HSE06+D3 predicts that trigonal InSiTe3 [P-31m, #162] (under uniaxial strain of -2.4% in the [1-100] direction, other dimensions fixed) has a mean distance to the nearest neighbour of 2.548 Å, a shortest distance from In to its first shell of neighbours of 2.963 Å and a longest distance from In to its first shell of neighbours of 3.004 Å.
r2SCAN meta-GGA predicts that rhombohedral ordered Cd0.8Hg0.2Te [R3m, #160] (+1.5% [11-20]/[0001] shear strain) has a mean distance to the nearest neighbour of 2.838 Å, a shortest distance from Hg to its first shell of neighbours of 2.842 Å and a longest distance from Hg to its first shell of neighbours of 2.847 Å.
r2SCAN meta-GGA predicts that SnGe3 [R3m] (+1.5% biaxial strain in the (0001) plane, other dimensions held) has a mean distance to the nearest neighbour of 2.531 Å, a shortest distance from Sn to its first shell of neighbours of 2.623 Å and a longest distance from Sn to its first shell of neighbours of 2.668 Å.
r2SCAN meta-GGA gives tetragonal LaNiSb2 [P4/nmm, #129] (+1% biaxial strain in (110), no Poisson relaxation) a mean distance to the nearest neighbour of 2.885 Å, a shortest distance from La to its first shell of neighbours of 3.319 Å and a longest distance from La to its first shell of neighbours of 3.708 Å.
r2SCAN meta-GGA gives Ta3Ti3N4 [P4mm] (on the lattice of Ta3W3N4) a mean distance to the nearest neighbour of 2.103 Å and a mean distance from the Ti site to its first shell of neighbours of 2.139 Å.
r2SCAN meta-GGA gives monoclinic NiAuBi3 [P21/m, #11] (+6.75% [010]/[001] shear strain) a mean distance to the nearest neighbour of 2.734 Å, a shortest distance from Ni to its first shell of neighbours of 2.600 Å and a longest distance from Ni to its first shell of neighbours of 2.856 Å.
r2SCAN meta-GGA gives monoclinic ZnSc2SeS3 [Cm, #8] (same cell size and shape as ZnGa2SeS3) a mean distance to the nearest neighbour of 2.334 Å and a mean distance from the Sc site to its 4 nearest neighbours of 2.417 Å.
r2SCAN+D3(BJ) predicts that trigonal ordered In0.5Ga0.5Se0.5Te0.5 [P3m1, #156] (-1.5% biaxial strain in (0001), no Poisson relaxation) has a mean distance to the nearest neighbour of 2.614 Å, a shortest distance from Se to its first shell of neighbours of 2.534 Å and a longest distance from Se to its first shell of neighbours of 2.634 Å.
DFT (PBEsol) gives LaTlOSe2 [Aem2] (on the lattice of LaInOSe2) a mean distance to the nearest neighbour of 2.512 Å and a mean distance from the Tl site to its 6 nearest neighbours of 2.815 Å.
r2SCAN meta-GGA predicts that MgCaO2 [R-3m] (-2.4% biaxial strain in the (0001) plane, other dimensions held) has a mean distance to the nearest neighbour of 2.184 Å, a shortest distance from O to its first shell of neighbours of 2.144 Å and a longest distance from O to its first shell of neighbours of 2.302 Å.
DFT (PBEsol) gives trigonal PbSWO6 [P3, #143] (same cell size and shape as BaSWO6) a mean distance to the nearest neighbour of 1.741 Å and a mean distance from the Pb site to its 9 nearest neighbours of 2.843 Å.
r2SCAN meta-GGA predicts that monoclinic Sn5Pb3Si2 [Cm, #8] (same cell size and shape as Sn5Ge3Si2) has a mean distance to the nearest neighbour of 2.580 Å and a mean distance from the Pb site to its 4 nearest neighbours of 2.726 Å.
r2SCAN meta-GGA gives stannite copper manganese tin sulfide (+1.5% biaxial strain in (110), no Poisson relaxation) a mean distance to the nearest neighbour of 2.357 Å, a shortest distance from Cu to its first shell of neighbours of 2.327 Å and a longest distance from Cu to its first shell of neighbours of 2.331 Å.
r2SCAN meta-GGA gives hexagonal CsSrCO3F [P-6m2, #187] (+1.5% biaxial strain in (11-20), no Poisson relaxation) a mean distance to the nearest neighbour of 1.896 Å, a shortest distance from C to its first shell of neighbours of 1.289 Å and a longest distance from C to its first shell of neighbours of 1.291 Å.
DFT (PBEsol) predicts that hexagonal LaCuPb [P63mc, #186] (same cell size and shape as LaAgPb) has a mean distance to the nearest neighbour of 2.975 Å and a mean distance from the Cu site to its 7 nearest neighbours of 3.035 Å.
r2SCAN meta-GGA predicts that tetragonal Hf3Ru2Au [P4/mmm, #123] (same cell size and shape as Hf3Ru2Cu) has a mean distance to the nearest neighbour of 2.776 Å and a mean distance from the Au site to its 8 nearest neighbours of 2.870 Å.